First-principles data

At the r2SCAN level, LaZn (Cmcm) shows a crystallographic density D_x of 6.30 g/cm³, an energy relative to competing phases of 41 meV per atom, an atomisation energy per atom of 2.99 eV per atom and a D(E_F) of 0.93 per eV per atom.
According to r2SCAN, MnVO3 (P-1) has a calculated band-gap energy of 0.30 eV.
According to r2SCAN, Zr3Fe4Ge4 (I4/mmm) (remark: the magnetic order is undecided) has a site magnetic moment (max.) of 2.76 Bohr magnetons, a J_s of 0.70 T, a magnitude of the spin polarisation P at the Fermi energy of 7 % and a lowest energy among non-FM spin configurations, referenced to FM of 3 meV per magnetic atom.
According to r2SCAN+D4, C5H6OS2 (P2_1) has an average volume per atom of 11.8 Å^3/atom.
According to r2SCAN, GdMnB4 (Cmmm) has an elastic shear modulus of 187.5 GPa and a Young's modulus of 424 GPa.
At the HSEsol level, BaSnS3 (Pnma) shows a calculated band-gap energy of 1.67 eV.
At the r2SCAN level, KRhSn3 (Pm-3m) shows a formation energy per atom of 0.00 eV per atom.
At the PBEsol+DMFT at 600 K level, Mn2As2O7 (C2/m) (double counting: following, kelvin: 600) shows a magnetic-ion contribution to the states at the poorer edge of the DMFT gap (0 if there is no gap or a wide band sets it) of 0.0 % and an average long-lived magnetic moment of the Mn atoms from DMFT of 4.9 Bohr magnetons.
According to r2SCAN, LiTaS3 (Cm) has a magnetic moment of 0.00 μ_B/atom.
According to PBE, NiAsP (Pmn2_1) has a magnetic moment of 0.00 μ_B/atom.
At the r2SCAN level, CuPtF6 (I4/m) shows a calculated band-gap energy of 0.40 eV.
At the r2SCAN+rVV10 level, BiIO4 (C2/m) shows a crystallographic density D_x of 7.46 g/cm³, an energy relative to competing phases of 82 meV per atom and an atomisation energy per atom of 3.35 eV per atom.
According to r2SCAN+rVV10, TlCrSe2 (R3m) has an average volume per atom of 23.1 Å^3/atom.
According to r2SCAN, LiMn2O3(OH)3 (Cm) has a calculated minimum vertical gap between the valence and conduction bands of 2.49 eV.
According to HSE06, Ga2S3 (gallium sesquisulfide) (C2/m) has a calculated band-gap energy of 1.60 eV. Measurements on Ga2S3 (Cc) find a band gap of 3.2 eV.
At the r2SCAN+rVV10 level, Zr2NCl2 (R-3m) shows a crystallographic density D_x of 4.97 g/cm³, an energy relative to competing phases of -3 meV per atom, an atomisation energy per atom of 5.91 eV per atom and a D(E_F) of 0.22 per eV per atom.